Simulation summary

compound; space group; case; theory; remark; result
In₂Ga₄As₅Sb; Pm; Sn replacing Ga (Sn_Ga) (site 1 of 4), 1 out of 8; HSE06; doubtful: it includes the strain energy of another functional's geometry; substitutional energy 1.21 eV
LaZnHfAs₃; P2₁/m; -; AM05; -; density of electronic states g(E) within roughly 0.4 eV on either side of the Fermi level 0.151 states/eV per atom